First-principles data

substitutional carbon (C_O) with additional hydrogen near the a-Al$_{2}$O$_{3}$/a-InGaZn$_{4}$O$_{7}$ heterointerface (0.3 angstroms inside the Al$_{2}$O$_{3}$ (amorphous) from interface 1) was studied in HISS (remark: one site in one model; the passivant doesn't stay bonded at the defect; a nearby site is lower; a lower state of another sort isn't counted; includes a wider rearrangement of the stack; an unsure charge correction; the same calculation in HSE06 missed its lab check), where its ε(+7/+3) − E$_{VBM}$, a-InGaZn$_{4}$O$_{7}$ equals 2.43 eV.
silver interstitial close to the amorphous HfO$_{2}$/amorphous InGaZn$_{4}$O$_{7}$ interface (3.7 Å into amorphous InGaZn$_{4}$O$_{7}$ from interface 2, bonded to 4 O at charge +5 and to 3 O + 3 Zn at charge +1) was studied in r2SCAN (remark: one site in one model; a metastable level in HSE06; the glass itself may hold the carrier; includes a wider rearrangement of the stack; the defect moves or rebonds away from this site; its depth differs with its charge), where its ε(+4/+1) − E$_{VBM}$, a-InGaZn$_{4}$O$_{7}$ equals 0.19 eV and its ε(+2/+1) − E$_{VBM}$, a-InGaZn$_{4}$O$_{7}$ equals 0.09 eV.